First-principles data

According to MACE-MPA-0 (machine-learned potential), L21 CrCo$_{2}$Al (+1.5% biaxial strain in the (111) plane, other dimensions held) has a strain energy per atom of 6.641 meV atom⁻¹ and a ⟨σ$_{∥}$⟩ (tension positive) of 5.876 GPa.
At the PBEsol level, BaZrGe$_{2}$ (barium zirconium germanide) (Pmn2$_{1}$, No. 31) (-1% uniaxial strain along [010]) shows a cell volume per atom of 24 Å^3/atom.